1. bixbyite In2O3 [Ia-3], interstitial N, charge +1, spin 1, about C1 symmetry, nucleus: In with 5 O at 2.07 to 2.22 Å and 1 N at 2.42 Å, 2.42 Å from the atom with the most spin: r²SCAN on HSE06 geometries (remark: the isotropic part lacks core polarization) isotropic part of the ¹¹⁵In hyperfine interaction 26.5 MHz, axial component of the ¹¹⁵In hyperfine tensor, (A∥ − a_iso)/2 7.55 MHz